DFT results

amorphous Hf0.5Zr0.5O2 on amorphous SiO2, Zr atom (bonded to 6 O at 1.96 to 2.52 Å; 1.8 Å from the defect's centre; 2.3 Å into the amorphous Hf0.5Zr0.5O2 from the interface) at an O vacancy (charge +2; 2.7 Å into the amorphous Hf0.5Zr0.5O2 from the interface) in a stack
functional: HSE06
remark: one small model of the interface; includes a wider rearrangement of the stack; atoms move off their sites
net charge on Zr from ground-state IAO population analysis: 1.62 e